Within DFT (LDA), Hg2Cd4S4TeSe (P1) is found to have a Cd2HgS2Te–Cd2HgS2Se mixing energy (Cm endmembers as reference) of 2.101 meV per atom.